crystal  space group  case  theory  remark  result
Al2AsP  P-4m2, no. 115  -  PBE  -  mean atomic volume 22 Å³/atom
BiSb3Se3Te3  Cm, no. 8  -  PBEsol+D3  -  computed ε(lowest unoccupied) − ε(highest occupied) 0.175 eV
LiBC5  Amm2, no. 38  (0 1 0) facet, 11.5 Å thick layer  PET-OMAD-S (machine-learned potential)  -  surface energy σ 3.6 J m-2
Hf4Te3Se5  -  nanosheet  MACE-MPA-0 (machine-learned potential)  doubtful: the cell and its end members may not have kept one structure  alloy formation energy referenced to the corresponding HfSe2 and HfTe2 sheets 3.768 meV atom⁻¹